With r2SCAN+rVV10, we obtain for the etch step *In + *OH + HCl(g) → *In-Cl + H2O(g) (HCl turning OH into H2O, with its Cl going to In; once the site has reacted with 1 HCl) on amorphous InGaZnO<sub>4</sub> at zero adsorbate coverage (1.16 nm² surface cell) (remark: not checked against measurements; one patch of a glass that a learned potential made; the reference surface relaxed to a lower form) a ΔE‡ relative to the adsorbed state of 0.40 eV and an energy of the transition state relative to the isolated reactants of -0.29 eV.
Calculations on an O vacancy near an interface of the HfO<sub>2</sub>/SiO<sub>2</sub>/Si(001) stack (in HfO<sub>2</sub> (amorphous), distance 4.5 Å to the first SiO<sub>2</sub>–HfO<sub>2</sub> boundary, interface 2, site with 3-fold hafnium coordination) with HSE06 (remark: one site in one model; one charge is only metastable; the glass itself may hold the carrier; not converged with the cell's size; a lower structure may be missing; this method missed its lab check; includes rebonding) yield an offset ΔQ of the potential energy minima in the configuration coordinate diagram, +2/0 of 18.2 amu^½ Å.
Calculations on anatase-phase TiO<sub>2</sub> in which 1 Al and 1 Ta replace Ti atoms in a cell of 8 formula units (lowest-energy config. found, stress = 0, SG P-42m, ideal anatase axes, a ≤ b) with PBEsol (remark: the same calculation in PBEsol on the r2SCAN+rVV10 structure missed its lab check) yield an ion-clamped dielectric constant in the a direction of 6.15, an electronic dielectric constant ε<sub>∞</sub> along b of 6.15 and a cc component of the high-frequency dielectric tensor ε<sub>∞</sub> of 5.69.
Calculations on Pb on C's site in 4H-SiC (P63mc) (4H polytype, hexagonal (h) C site, neutral) with r2SCAN + T-matrix (remark: not checked against measurements) yield a phonon-scattering resonance frequency f<sub>res</sub> of 3.1 THz.
Calculations on the reaction O-H* + SiMe3Cl → O-SiMe2Cl* + CH4 (first ligand exchange) on a-SiO<sub>2</sub> surface, OH coverage 4.1 nm⁻² (1.45 nm² surface cell) with transition-state theory on r2SCAN+rVV10 (remark: this method missed its lab check on barriers; one patch of a glass that a learned potential made) yield a log10 of the rate constant in s⁻¹ from the adsorbed state at 300 °C of -5.3 and a log10 of the rate constant in s⁻¹ from the adsorbed state at 400 °C of -2.8.
With r2SCAN+rVV10, we obtain for P42/nmc tetragonal Hf<sub>0.5</sub>Zr<sub>0.5</sub>O<sub>2</sub> containing 12.5% titanium on the metal sites (zero stress, one Hf<sub>14</sub>Zr<sub>14</sub>Ti<sub>4</sub>O<sub>64</sub> special quasirandom structure (SQS)) (remark: this method missed its lab check; the tetragonal cell is distorted, and is tetragonal only on average) a tr(ε^S)/3 (static, relative) of 62.0, a lowest eigenvalue of the clamped static dielectric tensor of 19.2, an intermediate principal static dielectric constant at constant strain of 53.0 and a maximum principal value of the clamped static dielectric tensor (constant strain) of 114.0.
With r2SCAN+rVV10, we obtain for a bilayer of MoSSe (Se-Mo-S from the bottom) on MoSSe (S-Mo-Se from the bottom) with its upper layer shifted 1/6 of the cell's long diagonal from AbA AcA stacking (sites lettered from the bottom, anions in capitals, AbA BaB is at 1/3) (remark: not checked against measurements) a stacking energy relative to AbA BaB of 43.78 meV per unit cell and an interlayer spacing d (between the facing atomic planes) of 3.618 Å.
With optB88-vdW//r2SCAN+rVV10, we obtain for the reaction Mo(CO)6 → Mo(CO)5* + CO* at a full inhibitor layer of butylamine (bound by BuNH2 → C4H10N* + ½ H2; 6.1 per nm²), less one molecule per cell, on bare W(110) surface (1.48 nm² supercell) (remark: not checked against measurements; the inhibitors move aside, over an unknown barrier; the top may be a constrained point on the way into the layer) an apparent barrier (transition state vs. separated reactants) of 2.59 eV and an increase in TS energy caused by the inhibitor, relative to the uninhibited surface, each at its best site of 7.09 eV.
Calculations on bare β-Si3N4(0001) with HSE06//r2SCAN+rVV10 (remark: the surface is metastable, as it has a lower form; a thin slab's edges, which may be those of its other face) yield an E<sub>VBM</sub> vs. vacuum level of -6.75 eV and a CBM energy relative to vacuum of -3.03 eV.
Calculations on Pt at a substitutional site (PtGe) in diamond-cubic Ge (overall spin moment 1 μB when the defect charge is -1, 0 μB when it is -2) with HISS (remark: the spin is unsure; the carrier changes its orbital on the way; from an extrapolated curve; such barriers missed their lab check, and real ones can be far lower) yield a classical hole capture barrier at charge -2 from the configuration coordinate diagram of 0.65 eV.
Calculations on the reactant complex of the gas-phase oxidative addition Ru(C2H5)Cp(CO) + HCl → RuH(C2H5)CpCl(CO) (singlet) with PW6B95-D3(BJ)//ωB97X-D3(BJ) (remark: not checked against measurements) yield a relative enthalpy at 298 K (vs. separated reactants) of -26.3 kJ/mol.
Calculations on Ir on Al's site in α-Al2O3 (R-3c) (net spin 2 μB at charge -2 and 1 μB at charge -3) with r2SCAN (remark: one charge is never the lowest (negative U); the spin is unsure) yield a generalized coordinate change ΔQ, charge states -2/-3 of 11.18 amu^½ Å and a largest shift in atomic position between the relaxed -2 and -3 charge states of 0.72 Å.
Calculations on a Zn atom (bonded to 3 O; to 4 O without the defect; 1.72 Å from the defect) at an O vacancy (charge 0; the missing O was bonded to 1 In, 1 Ga and 2 Zn; nearest metals Ga at 1.7 Å, Zn at 1.7 Å, Zn at 1.9 Å, In at 2.8 Å and Ga at 3.5 Å) in amorphous InGaZnO_x (In/Ga/Zn molar ratio 1/3/6) with r2SCAN (remark: such values missed their lab check; a learned potential made the glass) yield a ⁶⁷Zn C_Q of 24.7 MHz and an asymmetry parameter of the nuclear quadrupole interaction of 0.63.
With RPBE//r2SCAN+rVV10, we obtain for the reaction BH3(g) → BH2* + H* (dissociative adsorption) at the two atoms of one dimer (bare Si and bare Si) on bare Si(001)-2×1 surface with one P atom occupying the closest equivalent top-layer position that has no bond to the site (2.36 nm² surface cell) (remark: r2SCAN+rVV10 missed its lab check on barriers) a transition-state energy relative to the adsorbed state of 0.06 eV, an apparent activation energy (TS relative to the separated reactants) of -1.62 eV and an activation energy of the reverse reaction of 0.06 eV.
Calculations on the reaction of HCl with SiF(OSiH<sub>3</sub>)<sub>3</sub> in water to give SiFCl(OSiH<sub>3</sub>)<sub>2</sub> and SiH<sub>3</sub>(OH) (1 molar in pure water, molecules treated as undissociated, explicit solvent omitted) with PBE0-D3(BJ)/SMD//B3LYP-D4 (remark: checked against only a few measurements) yield a ΔG<sub>rxn</sub> at 25 °C of 18.2 kJ/mol.
With ωB97M-V/SMD//B3LYP-D4, we obtain for the intermediate in the aqueous cleavage of the Si-C bond of SiF3-CH3 (a cluster model of a low-k organosilicate) by water (3 further explicit waters, in pure water, associative path; at this point: adduct) a Si–C(leaving group) Wiberg bond index of 0.80, an IAO net charge q(Si) of the central atom of 1.95 e, an IAO-derived partial atomic charge on the C being displaced of -0.95 e and a WBI of the newly formed Si–O bond of 0.37.
With ωB97X-D3(BJ), we obtain for gaseous ZrOCl⁺ (singlet, cation of: chlorooxozirconium) a ZPE correction of 0.109 eV.
Calculations on Al(CH₃)Cl₂(a) → AlCl₂(a) + CH₃(a) on the rhodium (111) surface with optB88-vdW//rev-vdW-DF2 (remark: the same calculation in rev-vdW-DF2 missed its lab check) yield an E<sub>TS</sub> − E<sub>IS</sub>, with the adsorbed reactant as initial state of 0.11 eV and a TS energy vs. gas-phase reactant of -1.95 eV.
With harmonic transition-state theory on optB88-vdW//rev-vdW-DF2, we obtain for loss of one H atom from adsorbed (CH<sub>3</sub>)<sub>3</sub>CNH<sub>2</sub> to the surface, forming (CH<sub>3</sub>)<sub>3</sub>CNH* and H*, on Si-terminated WSi<sub>2</sub>(112) in the tetragonal phase (remark: the same calculation in rev-vdW-DF2 missed its lab check on barriers) a log10 k<sub>f</sub>(200 °C) in s⁻¹ of 4.4, a log10 k<sub>f</sub>(300 °C) in s⁻¹ of 5.9, a log10 k<sub>f</sub>(400 °C) in s⁻¹ of 7.0, a log10 of the reverse reaction rate per site in s⁻¹ at unit coverages and 300 °C of -0.4 and a log10 of the reactive sticking probability at 300 °C of -0.1.
Calculations on Cd incorporated on the Si sublattice (CdSi) in sinoite (Si<sub>2</sub>ON<sub>2</sub>) with HSE06 (remark: this charge state isn't settled) yield a minimum Cd–O interatomic distance in charge state -1 of 2.00 Å, a distance of the Cd atom from the lattice site, charge -1 of 0.34 Å, a minimum Cd–O interatomic distance in charge state -2 of 2.03 Å, a distance of the Cd atom from the lattice site, charge -2 of 0.29 Å, a minimum Cd–N interatomic distance in charge state -4 of 2.18 Å and a distance of the Cd atom from the lattice site, charge -4 of 0.80 Å.
Calculations on ZnO, layered hexagonal, buckling suppressed by constraint, Sr dopant on 25% of cation sites (zero stress, one Zn<sub>36</sub>Sr<sub>12</sub>O<sub>48</sub> special quasirandom structure (SQS)) with r2SCAN+rVV10 (remark: the same calculation in HSE06 missed its lab check) yield a calculated band gap (counting any defect levels) of 1.8 eV.
Calculations on a surface Ti atom (bonded to 5 N, and to Ru of the adsorbate; 0.1 Å above the adsorbate-free surface's top heavy atom) beside the adsorbed product of the step Ru(dmbd)(CO)3 → Ru(dmbd)(CO)2* + CO* (dmbd = 2,3-dimethylbutadiene) on bare TiN (100) substrate (surface coverage 0.86 nm⁻²) with r2SCAN on r2SCAN+rVV10 geometries (remark: the product may have lower forms) yield a Bader charge on Ti in the ground state of 1.84 e and a Bader charge of Ti with the core hole (hole charge included) of 1.46 e.
With r2SCAN with HSE06 band edges, we obtain for Ag on Si's site in diamond cubic Si (Fd-3m) (with the pure elements as reservoirs) (remark: not checked against measurements) a defect formation energy at mid-gap of 2.75 eV and a lowest-formation-energy charge state at midgap of 0.00 e.
Calculations on the reaction BHF2* → BHF* + F* on Ru(0001) with rev-vdW-DF2 (remark: a reactant or product has no intact minimum) yield a fluorine-boron distance in the activated complex (bond being broken) of 2.18 Å, an imaginary frequency of the transition state (magnitude, rigid slab) of 237 cm⁻¹, a net atomic Bader charges summed over the adsorbate in the transition state of -0.59 e and a zero-point energy contribution to the forward activation barrier of -0.04 eV.
With RPBE, we obtain for pseudomorphic Nb on Au(110) (remark: the same calculation in r2SCAN+rVV10 missed its lab check on wetting) a formation energy per atom of monolayer 1 relative to the unstrained bulk metal (negative = wetting) of 1.23 eV, a formation energy per atom of monolayer 2 relative to the unstrained bulk metal of 0.11 eV, a formation energy per atom of monolayer 3 relative to the unstrained bulk metal of -0.11 eV, a formation energy of the first monolayer per unit area, from the bulk metal and the bare substrate of 1.58 J/m^2, an energy released per atom on forming the first monolayer from free gas-phase atoms (positive if exothermic) of 5.15 eV and an energy per film atom to move the first monolayer from on top of the substrate to just below its top layer of -1.16 eV.
With ωB97M-V//ωB97X-D3(BJ), we obtain for the dissociation of CFCl<sub>2</sub>I⁻ into CFClI and Cl⁻ in the gas phase (remark: not checked against measurements) a reaction energy for dissociation at 0 K of 1.18 eV.
With PBE0-D3(BJ), we obtain for gaseous LuMe3 a permanent electric dipole moment of 3.94 D, an orbital energy of the HOMO of -6.43 eV, a calculated ΔE<sub>HOMO</sub>-LUMO of 4.64 eV, a zero-point vibrational energy (ZPVE) of 260.8 kJ/mol, an absolute entropy at 298 K (standard state) of 406 J/(mol K) and a harmonic frequency of the mode with the highest IR intensity of 427 cm⁻¹.
With HSE06, we obtain for an O vacancy with extra NH, near the a-Al<sub>2</sub>O<sub>3</sub>/a-InGa<sub>3</sub>Zn<sub>2</sub>O<sub>8</sub> interface (depth in a-InGa<sub>3</sub>Zn<sub>2</sub>O<sub>8</sub> = 0.3 Å, relative to interface 1) (remark: one site in one model) a net spin moment, q = 0 of 0.00 μB.
Calculations on Mo(CO)6 adsorbed on a full inhibitor layer of aniline (bound by aniline → C6H6N* + ½ H2; 2.6 per nm²) on bare Mo(110) (1.54 nm² cell) with r2SCAN+rVV10 yield a shortest distance from the molecule's O to an inhibitor's H of 2.33 Å, a vertical position of the precursor's Mo atom relative to the topmost non-hydrogen atom of the unperturbed layer, positive above of 4.3 Å and a net Bader charge of the adsorbed molecule of -0.05 e.
With PBE0-D3(BJ)//ωB97X-D3(BJ), we obtain for the gas-phase dissociative electron attachment e⁻ + Ti(NMe2)2(OH) → Ti(NMe2)(OH) + NMe2⁻ (remark: not checked against measurements) a thermodynamic threshold (T = 0 K) of 3.04 eV.
Calculations on initially bare CoSi2(111), ending in a Si-Co-Si trilayer, after adsorbing 0.9 H per nm² (1.10 nm² cell) with RPBE//r2SCAN+rVV10 yield a work function of 4.99 eV and a work-function difference, modified minus unmodified surface of -0.06 eV.
With r2SCAN, we obtain for an H atom (neighbours Zn at 1.65 Å (which has 3 O), Zn at 1.69 Å (3 O); nearest O at 2.69 and 2.83 Å) at an O vacancy holding one H (charge -1; as H on metal; the missing O was bonded to 1 In, 1 Ga and 2 Zn; nearest metals Zn at 1.9 Å, Zn at 1.9 Å, In at 2.5 Å, Ga at 2.9 Å and In at 3.4 Å) in amorphous InGaZnO_x (In/Ga/Zn molar ratio 1/1/2) (remark: such values missed their lab check, which had only other elements; a learned potential made the glass; it may ionize in a larger cell; metals trap two of the electrons, and in HSE06 such forms are almost never as stable as charge +1; includes a lasting rearrangement of the glass) a ²H QCC (C_Q) of 0.060 MHz and an asymmetry parameter of the nuclear quadrupole interaction of 0.55.